Task: estimate the HSE06 result for C incorporated on the O sublattice paired with S incorporated on the O sublattice (C_O–S_O) in monoclinic hafnium(IV) oxide (charge -1, spin 1/2, on the O site with 4 Hf at a mean 2.20 Å and the O site with 3 Hf at a mean 2.08 Å, about C1 symmetry, nucleus: Hf with 6 O at 2.08 to 2.31 Å and 1 C at 2.17 Å, 2.17 Å from the atom with the most spin) (remark: this charge is never the stable one).
Answer: net spin on the atom (in its Voronoi cell) 0.092 electrons, net s spin on the atom (in its PAW sphere) 0.005 electrons, net p spin on the atom (in its PAW sphere) 0.008 electrons and net d spin on the atom (in its PAW sphere) 0.074 electrons